DFT results

Q: What does DFT (LDA) give for the (110) surface of TiNbSi4 in F222 (6.2 Å film)?
A: The work function is 4.40 eV.